[DFT-LDA] TiO2 anatase, +3% biaxially strained (112) film, C2/c structure, axes as in the parent anatase cell, taking a ≤ b (remark: the same calculation in r2SCAN+rVV10 missed its lab check; r2SCAN+rVV10 missed a lab check of how strain shifts anatase's soft mode): ω_soft (E ∥ a) = 228 1/cm, ω_soft (E ∥ b) = 228 1/cm, soft-mode frequency (E ∥ c) = 329 1/cm, a-axis soft-mode contribution normalized to the a-axis ionic dielectric constant = 0.47, proportion of the ionic dielectric response along b arising from the soft phonon = 0.47, ratio of the soft-mode dielectric strength to the ionic permittivity along c = 0.92
[GGA-PBEsol] rutile-phase TiO2 containing 2 Ga in place of Ti and 1 vacant O site per 16 formula units, most stable ordering identified (Cm), optimized at zero stress, undistorted rutile axes labeled so that a ≤ b (remark: the same calculation in r2SCAN+rVV10 missed its lab check; functionals disagree on how polar it is; the cell is polar, so this may be a frozen ferroelectric's response; undoped rutile TiO2 comes out much too soft): ω_soft (E ∥ a) = 58 1/cm, ω_soft (E ∥ b) = 58 1/cm, soft-mode frequency (E ∥ c) = 58 1/cm, a-axis soft-mode contribution normalized to the a-axis ionic dielectric constant = 0.48, proportion of the ionic dielectric response along b arising from the soft phonon = 0.48, ratio of the soft-mode dielectric strength to the ionic permittivity along c = 0.28
[DFT-LDA] rutile TiO2 with 2 Sc for Ti and 2 Ta for Ti in 8 formula units, lowest arrangement found, stress-free, space group Imma, the ideal rutile cell's axes a ≤ b (remark: the same calculation in r2SCAN+rVV10 missed its lab check; functionals disagree on whether it's polar; undoped rutile TiO2 comes out much too soft): ω_soft (E ∥ a) = 209 1/cm, ω_soft (E ∥ b) = 209 1/cm, soft-mode frequency (E ∥ c) = 53 1/cm, a-axis soft-mode contribution normalized to the a-axis ionic dielectric constant = 0.24, proportion of the ionic dielectric response along b arising from the soft phonon = 0.24, ratio of the soft-mode dielectric strength to the ionic permittivity along c = 0.90
[DFT-LDA] rutile TiO2 with 3 Sc for Ti and 1 interstitial Sc in 12 formula units, lowest arrangement found, stress-free, space group P1, the ideal rutile cell's axes a ≤ b (remark: the same calculation in r2SCAN+rVV10 missed its lab check; the rutile cell can't hold a distortion that may lower it; undoped rutile TiO2 comes out much too soft): ω_soft (E ∥ a) = 84 1/cm, ω_soft (E ∥ b) = 60 1/cm, soft-mode frequency (E ∥ c) = 100 1/cm, a-axis soft-mode contribution normalized to the a-axis ionic dielectric constant = 0.16, proportion of the ionic dielectric response along b arising from the soft phonon = 0.12, ratio of the soft-mode dielectric strength to the ionic permittivity along c = 0.12
[r2SCAN+rVV10] MgO in the rock-salt structure, (001)-oriented film under +1% biaxial strain, space group I4/mmm, pseudocubic setting with a ≤ b (remark: this method missed its lab check; r2SCAN+rVV10 missed a lab check of how strain shifts anatase's soft mode): ω_soft (E ∥ a) = 381 1/cm, ω_soft (E ∥ b) = 381 1/cm, soft-mode frequency (E ∥ c) = 436 1/cm, a-axis soft-mode contribution normalized to the a-axis ionic dielectric constant = 1, proportion of the ionic dielectric response along b arising from the soft phonon = 1, ratio of the soft-mode dielectric strength to the ionic permittivity along c = 1
[DFT-LDA] SrTiO3 crystallized in a perovskite lattice, (110)-oriented film under 0% biaxial strain, monoclinic Cm phase, pseudocubic axes with a ≤ b (remark: the same calculation in r2SCAN+rVV10 missed its lab check; functionals disagree on how polar it is; the cell is polar, so this may be a frozen ferroelectric's response; its symmetry isn't settled; r2SCAN+rVV10 missed a lab check of how strain shifts anatase's soft mode; omits the quantum motion that keeps real SrTiO3 non-polar): ω_soft (E ∥ a) = 15 1/cm, ω_soft (E ∥ b) = 15 1/cm, soft-mode frequency (E ∥ c) = 15 1/cm, a-axis soft-mode contribution normalized to the a-axis ionic dielectric constant = 0.23, proportion of the ionic dielectric response along b arising from the soft phonon = 0.26, ratio of the soft-mode dielectric strength to the ionic permittivity along c = 1
[r2SCAN+rVV10] NaNbO3 crystallized in a perovskite lattice, stress-free, space group Cc, pseudocubic axes a ≤ b ≤ c (remark: this method missed its lab check; functionals give different space groups; the cell is polar, so this may be a frozen ferroelectric's response): ω_soft (E ∥ a) = 98 1/cm, ω_soft (E ∥ b) = 105 1/cm, soft-mode frequency (E ∥ c) = 105 1/cm, a-axis soft-mode contribution normalized to the a-axis ionic dielectric constant = 0.33, proportion of the ionic dielectric response along b arising from the soft phonon = 0.21, ratio of the soft-mode dielectric strength to the ionic permittivity along c = 0.21
[DFT-LDA] rutile (001) TiO2/SnO2 SL, alternating 2 and 1 cation layers, zero stress, space group P21/c, ideal rutile axes with a ≤ b (remark: the same calculation in r2SCAN+rVV10 missed its lab check; the rutile cell can't hold a distortion that may lower it; its symmetry isn't settled; undoped rutile TiO2 comes out much too soft): ω_soft (E ∥ a) = 189 1/cm, ω_soft (E ∥ b) = 189 1/cm, soft-mode frequency (E ∥ c) = 279 1/cm, a-axis soft-mode contribution normalized to the a-axis ionic dielectric constant = 0.89, proportion of the ionic dielectric response along b arising from the soft phonon = 0.89, ratio of the soft-mode dielectric strength to the ionic permittivity along c = 0.93
[GGA-PBEsol] Sr2TiO4 in the Ruddlesden-Popper structure, I4/mmm phase under -1% (001) epitaxial strain, Ruddlesden-Popper aristotype axes chosen so that a ≤ b (remark: the same calculation in r2SCAN+rVV10 missed its lab check; r2SCAN+rVV10 missed a lab check of how strain shifts anatase's soft mode): ω_soft (E ∥ a) = 149 1/cm, ω_soft (E ∥ b) = 149 1/cm, soft-mode frequency (E ∥ c) = 211 1/cm, a-axis soft-mode contribution normalized to the a-axis ionic dielectric constant = 0.62, proportion of the ionic dielectric response along b arising from the soft phonon = 0.62, ratio of the soft-mode dielectric strength to the ionic permittivity along c = 0.33
[DFT-LDA] rutile TiO2 with 5 Sn for Ti in 8 formula units, one quasi-random cell, stress-free, space group Imm2, the ideal rutile cell's axes a ≤ b (remark: the same calculation in r2SCAN+rVV10 missed its lab check; the cell is polar, so this may be a frozen ferroelectric's response; undoped rutile TiO2 comes out much too soft): ω_soft (E ∥ a) = 72 1/cm, ω_soft (E ∥ b) = 72 1/cm, soft-mode frequency (E ∥ c) = 342 1/cm, a-axis soft-mode contribution normalized to the a-axis ionic dielectric constant = 0.47, proportion of the ionic dielectric response along b arising from the soft phonon = 0.47, ratio of the soft-mode dielectric strength to the ionic permittivity along c = 0.39
[GGA-PBEsol] (La, Li) co-doped SrTiO3 perovskite (1 La and 1 Li on Sr sites per 4 f.u.), lowest-energy configuration found, zero stress, space group Cm, pseudocubic axes with a ≤ b ≤ c (remark: the same calculation in r2SCAN+rVV10 missed its lab check; the cell is polar, so this may be a frozen ferroelectric's response; omits the quantum motion that keeps real SrTiO3 non-polar): ω_soft (E ∥ a) = 98 1/cm, ω_soft (E ∥ b) = 97 1/cm, soft-mode frequency (E ∥ c) = 149 1/cm, a-axis soft-mode contribution normalized to the a-axis ionic dielectric constant = 0.16, proportion of the ionic dielectric response along b arising from the soft phonon = 0.10, ratio of the soft-mode dielectric strength to the ionic permittivity along c = 0.13
[GGA-PBEsol] rutile (001) TiO2/HfO2 SL, 3/3 periodicity in cation planes, stress-free cell, space group Pm, ideal rutile frame with a ≤ b (remark: the same calculation in r2SCAN+rVV10 missed its lab check; functionals give different space groups; the cell is polar, so this may be a frozen ferroelectric's response; undoped rutile TiO2 comes out much too soft): ω_soft (E ∥ a) = 72 1/cm, ω_soft (E ∥ b) = 82 1/cm, soft-mode frequency (E ∥ c) = 90 1/cm, a-axis soft-mode contribution normalized to the a-axis ionic dielectric constant = 0.20, proportion of the ionic dielectric response along b arising from the soft phonon = 0.15, ratio of the soft-mode dielectric strength to the ionic permittivity along c = 0.20
[DFT-LDA] SrTiO3/LaScO3 superlattice (perovskite structure, (111) orientation), alternating layers 2 and 2 cation planes thick, no external stress, P1 structure, pseudocubic setting with a ≤ b ≤ c (remark: the same calculation in r2SCAN+rVV10 missed its lab check; the cell is polar, so this may be a frozen ferroelectric's response; omits the quantum motion that keeps real SrTiO3 non-polar): ω_soft (E ∥ a) = 152 1/cm, ω_soft (E ∥ b) = 158 1/cm, soft-mode frequency (E ∥ c) = 158 1/cm, a-axis soft-mode contribution normalized to the a-axis ionic dielectric constant = 0.14, proportion of the ionic dielectric response along b arising from the soft phonon = 0.15, ratio of the soft-mode dielectric strength to the ionic permittivity along c = 0.16
[GGA-PBEsol] anatase-phase TiO2 with 2 La substituted for Ti and 1 O atom removed in a cell of 16 formula units, most stable of the configurations tested, unstressed, P1 space group, axes in the ideal anatase setting with a ≤ b (remark: the same calculation in r2SCAN+rVV10 missed its lab check; the anatase cell is partly reconstructed; functionals give different space groups; the cell is polar, so this may be a frozen ferroelectric's response): ω_soft (E ∥ a) = 229 1/cm, ω_soft (E ∥ b) = 243 1/cm, soft-mode frequency (E ∥ c) = 297 1/cm, a-axis soft-mode contribution normalized to the a-axis ionic dielectric constant = 0.16, proportion of the ionic dielectric response along b arising from the soft phonon = 0.11, ratio of the soft-mode dielectric strength to the ionic permittivity along c = 0.08
[GGA-PBEsol] Sr-site-substituted SrTiO3 in the perovskite structure (1 Ba per 4 f.u.), (001)-oriented film under -1% biaxial strain, space group P4mm, pseudocubic setting with a ≤ b (remark: the same calculation in r2SCAN+rVV10 missed its lab check; for one orientation of the dopants; the cell is polar, so this may be a frozen ferroelectric's response; its symmetry isn't settled; r2SCAN+rVV10 missed a lab check of how strain shifts anatase's soft mode; omits the quantum motion that keeps real SrTiO3 non-polar): ω_soft (E ∥ a) = 45 1/cm, ω_soft (E ∥ b) = 45 1/cm, soft-mode frequency (E ∥ c) = 123 1/cm, a-axis soft-mode contribution normalized to the a-axis ionic dielectric constant = 0.17, proportion of the ionic dielectric response along b arising from the soft phonon = 0.17, ratio of the soft-mode dielectric strength to the ionic permittivity along c = 0.14
[r2SCAN+rVV10] anatase TiO2 with 4 Hf for Ti in 8 formula units, one quasi-random cell, stress-free, space group P21, the ideal anatase cell's axes a ≤ b (remark: this method missed its lab check; the cell is polar, so this may be a frozen ferroelectric's response): ω_soft (E ∥ a) = 39 1/cm, ω_soft (E ∥ b) = 39 1/cm, soft-mode frequency (E ∥ c) = 94 1/cm, a-axis soft-mode contribution normalized to the a-axis ionic dielectric constant = 0.17, proportion of the ionic dielectric response along b arising from the soft phonon = 0.17, ratio of the soft-mode dielectric strength to the ionic permittivity along c = 0.14